transition-state theory on optB88-vdW//r²SCAN+rVV10 predicts that the reaction N-H* + Si(NCO)4 → N-Si(NCO)3* + HNCO on NH2/NH-terminated amorphous Si3N4 (4.3 NH2/nm², 4.3 NH/nm²) (supercell area 1.16 nm², p_gas = 10 Pa) (remark: r2SCAN+rVV10 missed its lab check on sticking probabilities; its edge-sharing tetrahedra may be unusually reactive; one patch of a glass that a learned potential made; the slab has a lower form) has a log10(net TOF / s⁻¹) at 150 °C, without competing reactions of 2.8, a log10(net TOF / s⁻¹) at 250 °C, without competing reactions of 1.4, a log10(net TOF / s⁻¹) at 350 °C, without competing reactions of 0.5 and a log10(net TOF / s⁻¹) at 450 °C, without competing reactions of -0.1.
r²SCAN+rVV10 gives (cyclopentadienyl)tris(dimethylamido)hafnium adsorbed on Si(110) surface with each topmost Si atom capped by one hydrogen atom (1.25 nm² of surface per supercell) a difference in cell dipole moment, after minus before adsorption (positive if its positive end points outward) of 0.11 e Å, a ΔE_ZPE of adsorption of 0.02 eV and an entropy change on adsorption (harmonic approximation, 250 °C, 1 bar) of -213 J/(mol K).
transition-state theory on r²SCAN+rVV10 gives the reaction [C4H2S]H* + RuO4 → [C4H2S]ORuO2(OH)* at a full inhibitor layer of thiophene (bound by thiophene → C4H3S* + ½ H2; 4.7 per nm²) on Cu (111), bare (supercell area 1.48 nm², p_gas = 10 Pa) (remark: not checked against measurements; the adsorbed precursor is ionized, so this holds only at about one per cell; with estimated vibrations) a log10(net TOF / s⁻¹) at 150 °C, without competing reactions of 3.3, a log10(net TOF / s⁻¹) at 250 °C, without competing reactions of 2.8 and a log10(net TOF / s⁻¹) at 350 °C, without competing reactions of 2.4.
transition-state theory on r²SCAN+rVV10 gives the reaction [C4H9S]* + HfCp(NMe2)3 → NMe2* + [C4H9S]Hf(C5H5)(NMe2)2 (HfCp(NMe2)3 = (cyclopentadienyl)tris(dimethylamido)hafnium) at a full inhibitor layer of butanethiol (bound by BuSH → C4H9S* + ½ H2; 6.1 per nm²), less one molecule per cell, on W (110), bare (supercell area 1.48 nm², p_gas = 10 Pa) (remark: not checked against measurements; from a constrained structure, not a true saddle; the final products' energy is unknown; the reference layer relaxed to a lower form; with estimated vibrations) a log10(net TOF / s⁻¹) at 150 °C, without competing reactions of -88.4, a log10(net TOF / s⁻¹) at 250 °C, without competing reactions of -72.9 and a log10(net TOF / s⁻¹) at 350 °C, without competing reactions of -62.3.
rev-vdW-DF2//r²SCAN+rVV10 gives the reaction Hf(MeCp)2Me2 → Hf(MeCp)2Me* + Me* (Hf(MeCp)2Me2 = dimethylbis(methylcyclopentadienyl)hafnium) on amorphous RuO2 film on Ru(0001) bearing 3.8 OH/nm² (model of the native oxide on Ru) (1.57 nm² of surface per supercell) (remark: not checked against measurements; its electronic state is in doubt; one patch of a glass that a learned potential made) an energy of the adsorbed products relative to the separated reactants of -2.28 eV.
transition-state theory on rev-vdW-DF2//r²SCAN+rVV10 predicts that the reaction O-H* + Ru(acac)2(CO)2 → O-Ru(acac)(CO)2* + Hacac (Ru(acac)2(CO)2 = bis(acetylacetonato)dicarbonylruthenium) at a full inhibitor layer of (dimethylamino)trimethylsilane (bound by SiMe3(NMe2) + H* → SiC3H9* + C2H7N; 0.7 per nm²) on methylated amorphous SiO2 (a model of SiOCH), with 2.8 Si-CH3 and 1.4 OH per nm² (1.45 nm² cell, gas at 10 Pa) (remark: not checked against measurements; from a constrained structure, not a true saddle; one patch of a glass that a learned potential made; the slab may have a lower form; the top may be a constrained point on the way into the layer; with estimated vibrations) has an activation energy for reaction out of the adsorbed state from the Arrhenius equation at 250 °C of 1.73 eV, a common logarithm of the forward reaction rate coefficient (per second, from the adsorbed state) at 250 °C of -4.9, a decadic logarithm of the reverse reaction rate constant, k in s⁻¹, at 250 °C of 9.1 and a lg of the reactive collision probability at the surface at 250 °C of -16.4.
r²SCAN+rVV10 gives the reaction MoCl5 → MoCl4* + Cl* at a full inhibitor layer of (dimethylamino)trimethylsilane (bound by SiMe3(NMe2) → SiC5H14N* + ½ H2; 1.9 per nm²), less one molecule per cell, on distorted bare cubic TaN(100) surface (1.54 nm² of surface per supercell) (remark: its electronic state is in doubt; the ideal slab's distortion is peculiar to this cell) a transition-state Bader charge of the reacting Ta atom of 1.95 e, a transition-state Bader charge of the reacting N atom of -1.77 e, a transition-state Bader charge of the reacting Mo atom of 1.15 e and a transition-state Bader charge of the reacting Cl atom of -0.64 e.
optB88-vdW//r²SCAN+rVV10 predicts that bis(ethylcyclopentadienyl)ruthenium adsorbed on a full inhibitor layer of (dimethylamino)trimethylsilane (bound by SiMe3(NMe2) → SiMe3(NMe2)*; 0.9 per nm²) on amorphous Al2O3 surface with 7.2 F atoms per nm² (1.11 nm² of surface per supercell) (remark: not checked against measurements; crowded by its periodic images; one patch of a glass that a learned potential made; the slab has a lower form) has an adsorption energy of the intact molecule, negative when bound of -1.42 eV.
HSE06-D3(BJ)//r²SCAN+rVV10 gives the reaction [C4H9S]* + HfCl4 → Cl* + [C4H9S]HfCl3 at a full inhibitor layer of butanethiol (bound by BuSH + OH* → C4H9S* + H2O; 5.8 per nm²) on hydroxyl-covered hexagonal La2O3(0001) (OH coverage 10.0 nm⁻²) (1.20 nm² of surface per supercell) (remark: not checked against measurements; other bonds change too; the slab has a lower form; the surface has many forms, and lower ones may exist) an energy of the adsorbed products relative to the separated reactants of 1.72 eV and a reaction energy from the separated reactants to the separated products of 0.14 eV.
HSE06-D3(BJ)//r²SCAN+rVV10 predicts that (tert-butyl)phosphine adsorbed on Ge(100)-(2×1) with two H per dimer, one on each dimer atom (1.28 nm² of surface per supercell) (remark: not checked against measurements) has an adsorption energy of the intact molecule, negative when bound of -0.48 eV.
transition-state theory on optB88-vdW//r²SCAN+rVV10 gives the reaction O-[C6H15Si]* + Hf(NMe2)4 → O-Hf(NMe2)3* + [C6H15Si]NMe2 (Hf(NMe2)4 = tetrakis(dimethylamido)hafnium) at a full inhibitor layer of butyl(dimethylamino)dimethylsilane (bound by SiMe2(nBu)(NMe2) + H* → SiC6H15* + C2H7N; 2.5 per nm²) on amorphous HfO2 with 6.7 OH/nm² (supercell area 1.19 nm², p_gas = 10 Pa) (remark: not checked against measurements; from a constrained structure, not a true saddle; one patch of a glass that a learned potential made; the final products' energy is unknown; with estimated vibrations) a log10(net TOF / s⁻¹) at 150 °C, without competing reactions of -49.2, a log10(net TOF / s⁻¹) at 250 °C, without competing reactions of -41.3 and a log10(net TOF / s⁻¹) at 350 °C, without competing reactions of -35.9.
rev-vdW-DF2//r²SCAN+rVV10 gives the reaction MoCl5 → MoCl4* + Cl* at a full inhibitor layer of pentanenitrile (bound by BuCN → C5H8N* + ½ H2; 2.8 per nm²), less one molecule per cell, on TiN(100) (clean surface) (1.78 nm² of surface per supercell) (remark: not checked against measurements; an unconfirmed saddle; its electronic state is in doubt) a transition-state energy relative to the separated reactants of -4.37 eV, an energy barrier with respect to the adsorbed state of 0.44 eV and a ΔETS, inhibited minus uninhibited surface, each at its best site of 0.46 eV.